Calculated properties

Calculations on Mo1 O12 Y6 in R-3, rhombohedral with HSE yield an a of 9.727 Å and a cell length c of 9.310 Å.
Calculations on Bi substituting for Se (BiSe) (next to 1 Ag and 3 Cr) in Ag1 Cr4 Se8 Zn1 in I-4m2, tetragonal (1 in 16) with r²SCAN yield an a of 7.523 Å, a cell length c of 10.78 Å, an average distance from the dopant site to its 4 nearest neighbors of 2.797 Å and a volume change per atom of 2.103 %.
With r²SCAN, we obtain for Rb2TeBr4I2 in I4/m an a of 7.787 Å, a cell length c of 11.58 Å, a volumetric mass density of 4.122 g/cc, a mean nearest-neighbor separation of 2.977 Å and an avg. NN distance (Br) of 2.724 Å.
With r2SCAN+rVV10, we obtain for P substituting for S (PS) (site 4 of 8) in Nb1 S8 Ta2 W1 in P3m1, trigonal (1 in 32) an a of 3.291 Å, a cell length c of 24.68 Å, an average distance from the dopant site to its 3 nearest neighbors of 2.446 Å and a volume change per atom of 0.070 %.